{"formula": "γ-Ti3O5", "case": "Se atom occupying an O lattice site (Se_O) (site 1 of 3), 1/20 substitution", "xc": "SevenNet-0 (machine-learned potential)", "substitution energy E_sub [eV]": 5.11}